First-principles data

According to LAK, AlGa$_{2}$Y$_{2}$N$_{5}$ [R$\bar{3}$m] (constrained to the Sc$_{2}$Ga$_{2}$AlN$_{5}$ lattice) has a calculated lowest direct band-gap energy E$_{dir}$ of 1.787 eV. At the PBE0@PBE level, K2NiF4-type barium orthostannate ((110)-plane biaxial strain: +3%) shows a calculated lowest direct band-gap energy E$_{dir}$ of 4.997 eV.